DFT results

DFT-r2SCAN run on Ga2Al4CrV4SiO24 (P1) finished: modulus of rigidity = 59 GPa, Young's modulus E = 150 GPa
DFT-r2SCAN run on Ta2Si2C5 (P-3m1, no. 164) finished: modulus of rigidity = 155 GPa, Young's modulus E = 388 GPa
DFT-r2SCAN run on iron monoaluminide (FeAl) (P4/mmm, no. 123) finished: modulus of rigidity = 58 GPa, Young's modulus E = 148 GPa [experiment: FeAl (Pm-3m): Young's modulus 260 GPa]
DFT-r2SCAN run on Ca5Ag2Bi intermetallic (I4/mcm, no. 140) finished: modulus of rigidity = 17 GPa, Young's modulus E = 43 GPa
DFT-r2SCAN run on Co3SiN4 (Pmn21, no. 31) finished: modulus of rigidity = 61 GPa, Young's modulus E = 164 GPa
r2SCAN+rVV10 run on Cs2Sc4O7 (cesium scandium oxide) (C2/m, no. 12) finished: modulus of rigidity = 36 GPa, Young's modulus E = 95 GPa
DFT-r2SCAN run on La6Cu7Sb8 (lanthanum copper antimonide) (R3, no. 146) finished: modulus of rigidity = 37 GPa, Young's modulus E = 96 GPa
r2SCAN+rVV10 run on MgIn2HfSe4 (magnesium indium hafnium selenide) (P2/m, no. 10) finished: modulus of rigidity = 26 GPa, Young's modulus E = 67 GPa